Calculations on rock-salt zirconium carbide with DFT (PBEsol) yield a density of states within about 0.2 eV of the Fermi level of 0.152 states/eV per atom and a mean Fermi velocity of 5.632 10⁵ m/s.